HSE06 gives the Vac_O–La_Al pair in sapphire (Al2O3) (charge -1, spin 1/2, about C1 symmetry, nucleus: Al with 5 O at 1.87 to 2.06 Å, 2.96 Å from the atom with the most spin) (remark: the isotropic part lacks core polarization) an a_iso(²⁷Al) of -45.8 MHz and a ²⁷Al anisotropic hyperfine constant b (A∥ = a + 2b) of 1.73 MHz.